Calculated properties

HSE06 run on monoclinic SbAsV2O8 (space group P2) finished: frequency of the lowest Γ-point optical mode (negative values denote imaginary frequencies) = -242.3 cm^-1
PBEsol run on cubic ZrCu2Ga (space group Fm-3m) finished: frequency of the lowest Γ-point optical mode (negative values denote imaginary frequencies) = 140.0 cm^-1, λep = 0.481, conduction-electron mean free path at 300 K = 5.646 nm
r²SCAN run on hexagonal Au2Ga (space group P63/mmc) finished: frequency of the lowest Γ-point optical mode (negative values denote imaginary frequencies) = 52.76 cm^-1
r²SCAN run on monoclinic nickel tungstate (space group P2/c), +2% biaxial strain parallel to (001) (remark: not the ground state) finished: frequency of the lowest Γ-point optical mode (negative values denote imaginary frequencies) = 90.82 cm^-1